First-principles data

At the r2SCAN, for the best-conducting or the mean polarisation level, HfLiS₂ (space group Fd-3m) shows a lowest plasmon resonance energy (max-conductivity or avg. polarization) of 1.93 eV.

At the r2SCAN level, CrBe₃N₄ (space group P-43m) shows a formation energy from the elements of -0.8 eV/atom.